{"formula": "Sr2Ni3O5", "sg": "Immm", "xc": "GGA-PBEsol", "magnetization M [μB per atom]": 0.30}
{"formula": "MoBr₄", "sg": "C2/m, #12", "case": "+1.6% uniaxial deformation along [001], cell otherwise fixed", "xc": "optPBE-vdW", "magnetization M [μB per atom]": 0.19}
{"formula": "Nb₂WVO₈", "sg": "Cmmm, #65", "xc": "HSE06 hybrid DFT", "remark": "not the ground state", "magnetization M [μB per atom]": 0.08}
{"formula": "VS3", "sg": "Cmcm", "case": "on the lattice of NbS3", "xc": "r2SCAN meta-GGA", "magnetization M [μB per atom]": 0.25}
{"formula": "MnPt", "sg": "Amm2", "xc": "optPBE-vdW", "remark": "not the ground state", "magnetization M [μB per atom]": 2.04}
{"formula": "Am₂O₂BrCl", "sg": "P4mm, #99", "case": "+3% (100) biaxial strain", "xc": "mBEEF", "magnetization M [μB per atom]": 2.00}
{"formula": "ReFeGe", "sg": "P63/mmc", "xc": "WC", "magnetization M [μB per atom]": 0.67}
{"formula": "Rh3Pt2Ni", "sg": "P3m1", "xc": "GGA-PBEsol", "remark": "not the ground state", "magnetization M [μB per atom]": 0.29}
{"formula": "YLuTi₂O₆", "sg": "P-3m1, #164", "case": "with the lattice vectors of YLuAl₂O₆", "xc": "GGA-PBEsol", "magnetization M [μB per atom]": 0.04}
{"formula": "Mg₄CoSTe₄", "sg": "I-4, #82", "xc": "AM05", "magnetization M [μB per atom]": 0.30}
{"formula": "Ir₂CoPtSi₂", "sg": "P3m1, #156", "xc": "rev-vdW-DF2", "magnetization M [μB per atom]": 0.15}
{"formula": "CuMn₂Se₄", "sg": "Fd-3m, #227", "case": "UUDD spin arrangement", "xc": "DFT-LDA", "magnetization M [μB per atom]": 0.00}
{"formula": "NbCo₄Pt", "sg": "F-43m, #216", "case": "-1.5% (001) biaxial strain", "xc": "DFT-LDA", "magnetization M [μB per atom]": 0.58}
{"formula": "UNi₂P₂", "sg": "I4/mmm, #139", "xc": "PBEsol+SOC", "magnetization M [μB per atom]": 0.27}
{"formula": "rocksalt NiO", "case": "+1.6% (001) biaxial strain", "xc": "HSEsol", "remark": "not the ground state", "magnetization M [μB per atom]": 1.00}
{"formula": "CrSCl", "sg": "P3m1", "case": "at 2 GPa", "xc": "r2SCAN+rVV10", "magnetization M [μB per atom]": 1.00}
{"formula": "MnFe₄Pt₃", "sg": "Pm, #6", "case": "-1% (001) biaxial strain", "xc": "GGA-PBEsol", "magnetization M [μB per atom]": 0.00}
{"formula": "Mn₃FePt₂", "sg": "P4/mmm, #123", "case": "with the lattice vectors of Mn₃FeNi₂", "xc": "r2SCAN meta-GGA", "remark": "doubtful: the run may have ended in a false, metastable or unconverged electronic or spin state", "magnetization M [μB per atom]": 1.40}
{"formula": "FeMn₂Ni", "sg": "P2/m, #10", "case": "with the lattice vectors of FePd₂Ni", "xc": "GGA-PBEsol", "magnetization M [μB per atom]": 2.25}
{"formula": "Fe₄Co₂PtNi₃", "sg": "Amm2, #38", "case": "at 9 gigapascals", "xc": "GGA-PBEsol", "magnetization M [μB per atom]": 1.51}
{"formula": "VSn₂PtS₈", "sg": "P-3m1, #164", "case": "with the lattice vectors of VSn₂PtSe₈", "xc": "TM", "magnetization M [μB per atom]": 0.08}
{"formula": "Gd2Sc2O", "sg": "P4/mmm", "case": "at 8 GPa", "xc": "PBEsol+SOC", "magnetization M [μB per atom]": 2.79}
{"formula": "ZrTaFe₂Ir₂Ga₂", "sg": "P-4m2, #115", "xc": "r2SCAN meta-GGA", "magnetization M [μB per atom]": 0.13}
{"formula": "ZrIrCo₄", "sg": "F-43m, #216", "case": "+1.5% uniaxial deformation along [001], cell otherwise fixed", "xc": "GGA-PBEsol", "magnetization M [μB per atom]": 1.00}
{"formula": "MoAu5", "sg": "P-62m", "xc": "optB88-vdW", "magnetization M [μB per atom]": 0.15}
{"formula": "Fe₂Pt₃Pd₇", "sg": "C2/m, #12", "case": "with the lattice vectors of Fe₂Pt₃Ni₇", "xc": "GGA-PBEsol", "magnetization M [μB per atom]": 0.70}
{"formula": "PuNTe", "sg": "P4/nmm, #129", "case": "+3% (001) biaxial strain", "xc": "MS0", "magnetization M [μB per atom]": 1.15}
{"formula": "Li₂MnZrSe₄", "sg": "P2/m, #10", "case": "magnetic moments reversed on every other (001) plane", "xc": "HSE06 hybrid DFT", "magnetization M [μB per atom]": 0.00}
{"formula": "Pt₅Ni", "sg": "Cmmm, #65", "xc": "GGA-PBEsol", "magnetization M [μB per atom]": 0.22}
{"formula": "Ba₂RuBiO₆", "sg": "Fm-3m, #225", "xc": "AM05", "remark": "not the ground state", "magnetization M [μB per atom]": 0.30}
{"formula": "Mg₅Ni₃O₈", "sg": "R-3m, #166", "case": "up-up-down magnetic order", "xc": "DFT-LDA", "magnetization M [μB per atom]": 0.12}
{"formula": "Cu₂MoCl₆", "sg": "R-3, #148", "case": "+0.75% (0001) biaxial strain", "xc": "r2SCAN+D3(BJ)", "magnetization M [μB per atom]": 0.22}